Computed values

With PBE+D3(BJ), we obtain for Sb substituting for S (site 3 of 3) in Hf2ZrS3Se3 (space group P3m1) (1 in 12) (remark: doubtful) a net spin moment of the cell of 0.336 μB and a largest spin moment on one atom of 0.056 μB. Calculations on Cd-site Ga (site 3 of 6) in trigonal Cd6 Se5 Te1 (space group P3m1) (1/18 substitution) with DFT (LDA) (remark: doubtful: the moment doesn't fit the electron count, so bands are partly filled on this k-mesh) yield a net spin moment of the cell of 0.537 μB and a largest spin moment on one atom of 0.149 μB.